DFT results

At the HSEsol level, Hf3SSe5 (space group P31m) shows a calculated minimum direct band gap of 2.018 eV.

According to rSCAN, B20 CrGe (space group P213) (-3% biaxial strain in the (001) plane, other dimensions held) has a net spin moment of 0.87 Bohr magnetons per atom.